Computed values

Compound & Case & Method & Remark & Result \\
\hline
gas-phase reaction CuCl(PEt3) → CuCl + PEt3 & - & PBE0-D3(BJ) & this method missed its lab check & bond dissociation enthalpy (BDE) at 298 K 232.7 kJ/mol; entropy of reaction at 298 K and 1 bar 155 J/(mol K) \\
the gas-phase reaction PCl2Br → PCl2 + Br & - & PBE0-D3(BJ) & - & bond dissociation enthalpy (BDE) at 298 K 253.9 kJ/mol; entropy of reaction at 298 K and 1 bar 129 J/(mol K) \\
gas-phase reaction AlMeCl2(PMe3) → AlMeCl2 + PMe3 & - & ωB97M-V//PBE0-D3(BJ) & this method missed its lab check & bond dissociation enthalpy (BDE) at 298 K 121.7 kJ/mol; Gibbs free energy of reaction at 298 K and 1 bar 75 kJ/mol; Gibbs free energy of reaction at 500 K and 1 bar 41 kJ/mol; Gibbs free energy of reaction at 700 K and 1 bar 7 kJ/mol \\
gas-phase reaction GaH2(SH) → GaH2 + SH & - & CCSD(T)//PBE0-D3(BJ) & not checked against measurements & bond dissociation enthalpy (BDE) at 298 K 370.2 kJ/mol \\
gas-phase reaction InHMe2 → InMe2 + H & - & r²SCAN-D4//PBE0-D3(BJ) & not checked against measurements & bond dissociation enthalpy (BDE) at 298 K 285.5 kJ/mol \\
gas-phase reaction GaCl2(acac) → GaCl(acac) + Cl & acac: acetylacetonato & r²SCAN-D4//PBE0-D3(BJ) & not checked against measurements & bond dissociation enthalpy (BDE) at 298 K 432.6 kJ/mol \\
gas-phase reaction TiCp2Et2 → TiCp2Et + Et & - & r²SCAN-D4//PBE0-D3(BJ) & - & bond dissociation enthalpy (BDE) at 298 K 152.1 kJ/mol \\
gas-phase reaction P(SiH3)Cl2 → PCl2 + SiH3 & - & ωB97M(2)//PBE0-D3(BJ) & - & bond dissociation enthalpy (BDE) at 298 K 256.4 kJ/mol \\
gas-phase reaction SiF3(Me-amd) → SiF3 + Me-amd & Me-amd: N,N'-dimethylacetamidinato & ωB97M(2)//PBE0-D3(BJ) & not checked against measurements & bond dissociation enthalpy (BDE) at 298 K 462.2 kJ/mol \\
gas-phase reaction TiCl3(NCO) → TiCl3 + NCO & - & CCSD(T)//PBE0-D3(BJ) & not checked against measurements & bond dissociation enthalpy (BDE) at 298 K 393.3 kJ/mol \\
the gas-phase reaction Li(OtBu) → Li + OtBu & - & ωB97M(2)//PBE0-D3(BJ) & not checked against measurements & bond dissociation enthalpy (BDE) at 298 K 379.5 kJ/mol \\
the gas-phase reaction As(OEt)3 → As(OEt)2 + OEt & - & ωB97M(2)//PBE0-D3(BJ) & not checked against measurements & bond dissociation enthalpy (BDE) at 298 K 331.7 kJ/mol \\
gas-phase reaction Ir(hfac)(C2H4)2 → Ir(hfac)(C2H4) + C2H4 & hfac: hexafluoroacetylacetonato & PBE0-D3(BJ) & not checked against measurements & bond dissociation enthalpy (BDE) at 298 K 237.4 kJ/mol; entropy of reaction at 298 K and 1 bar 184 J/(mol K) \\
the gas-phase reaction HfCp2(OiPr)2 → HfCp2(OiPr) + OiPr & - & r²SCAN-D4//PBE0-D3(BJ) & not checked against measurements & bond dissociation enthalpy (BDE) at 298 K 407.1 kJ/mol \\
gas-phase reaction TiCl4(PMe3) → TiCl4 + PMe3 & - & PBE0-D3(BJ) & not checked against measurements & bond dissociation enthalpy (BDE) at 298 K 89.7 kJ/mol; entropy of reaction at 298 K and 1 bar 160 J/(mol K) \\
gas-phase reaction BCl2(NHtBu) → BCl2 + NHtBu & - & r²SCAN-D4//PBE0-D3(BJ) & not checked against measurements & bond dissociation enthalpy (BDE) at 298 K 504.2 kJ/mol \\
gas-phase reaction YCl2(SH) → YCl2 + SH & - & ωB97M(2)//PBE0-D3(BJ) & not checked against measurements & bond dissociation enthalpy (BDE) at 298 K 385.9 kJ/mol \\
gas-phase reaction BMe2(NMe2) → BMe(NMe2) + Me & - & PBE0-D3(BJ) & not checked against measurements & bond dissociation enthalpy (BDE) at 298 K 413.0 kJ/mol; entropy of reaction at 298 K and 1 bar 166 J/(mol K) \\
gas-phase reaction ZrHCl3 → ZrCl3 + H & - & ωB97M(2)//PBE0-D3(BJ) & not checked against measurements & bond dissociation enthalpy (BDE) at 298 K 284.9 kJ/mol \\
gas-phase reaction RuCpEt(CO)2 → RuEt(CO)2 + Cp & - & CCSD(T)//PBE0-D3(BJ) & not checked against measurements & bond dissociation enthalpy (BDE) at 298 K 398.3 kJ/mol \\
gas-phase reaction AlMeCl2(NMe3) → AlMeCl2 + NMe3 & - & CCSD(T)//PBE0-D3(BJ) & - & bond dissociation enthalpy (BDE) at 298 K 159.6 kJ/mol \\
gas-phase reaction Ti(C5Me5)Et3 → Ti(C5Me5)Et2 + Et & - & PBE0-D3(BJ) & - & bond dissociation enthalpy (BDE) at 298 K 195.3 kJ/mol; entropy of reaction at 298 K and 1 bar 184 J/(mol K) \\
gas-phase reaction SiHEt3 → SiEt3 + H & - & ωB97M(2)//PBE0-D3(BJ) & - & bond dissociation enthalpy (BDE) at 298 K 395.7 kJ/mol \\
gas-phase reaction VHCl3 → VCl3 + H & - & ωB97M-V//PBE0-D3(BJ) & not checked against measurements; unsure, as CCSD(T) disagrees & bond dissociation enthalpy (BDE) at 298 K 164.3 kJ/mol; Gibbs free energy of reaction at 298 K and 1 bar 133 kJ/mol; Gibbs free energy of reaction at 500 K and 1 bar 111 kJ/mol; Gibbs free energy of reaction at 700 K and 1 bar 89 kJ/mol \\
gas-phase reaction Ru(PF3)3 → Ru(PF3)2 + PF3 & - & r²SCAN-D4//PBE0-D3(BJ) & this method missed its lab check; a ground state's spin is unsure & bond dissociation enthalpy (BDE) at 298 K 175.2 kJ/mol \\
gas-phase reaction HfCl3(OiPr) → HfCl2(OiPr) + Cl & - & CCSD(T)//PBE0-D3(BJ) & not checked against measurements & bond dissociation enthalpy (BDE) at 298 K 509.3 kJ/mol \\
gas-phase reaction AgEt → Ag + Et & - & r²SCAN-D4//PBE0-D3(BJ) & - & bond dissociation enthalpy (BDE) at 298 K 152.9 kJ/mol \\
gas-phase reaction Zr(MeCp)(NEtMe)3 → Zr(MeCp)(NEtMe)2 + NEtMe & - & ωB97M-V//PBE0-D3(BJ) & not checked against measurements & bond dissociation enthalpy (BDE) at 298 K 346.7 kJ/mol; Gibbs free energy of reaction at 298 K and 1 bar 282 kJ/mol; Gibbs free energy of reaction at 500 K and 1 bar 239 kJ/mol; Gibbs free energy of reaction at 700 K and 1 bar 197 kJ/mol \\
the gas-phase reaction TiF4(thf) → TiF4 + THF & thf: tetrahydrofuran & ωB97M-V//PBE0-D3(BJ) & not checked against measurements & bond dissociation enthalpy (BDE) at 298 K 68.9 kJ/mol; Gibbs free energy of reaction at 298 K and 1 bar 23 kJ/mol; Gibbs free energy of reaction at 500 K and 1 bar -10 kJ/mol; Gibbs free energy of reaction at 700 K and 1 bar -42 kJ/mol \\
gas-phase reaction SiBr3 → SiBr2 + Br & - & r²SCAN-D4//PBE0-D3(BJ) & - & bond dissociation enthalpy (BDE) at 298 K 240.2 kJ/mol \\
gas-phase reaction Sc(Me-amd)3 → Sc(Me-amd)2 + Me-amd & Me-amd: N,N'-dimethylacetamidinato & ωB97M-V//PBE0-D3(BJ) & not checked against measurements & bond dissociation enthalpy (BDE) at 298 K 453.5 kJ/mol; Gibbs free energy of reaction at 298 K and 1 bar 393 kJ/mol; Gibbs free energy of reaction at 500 K and 1 bar 349 kJ/mol; Gibbs free energy of reaction at 700 K and 1 bar 306 kJ/mol \\
gas-phase reaction AsEt3 → AsEt2 + Et & - & CCSD(T)//PBE0-D3(BJ) & - & bond dissociation enthalpy (BDE) at 298 K 263.3 kJ/mol \\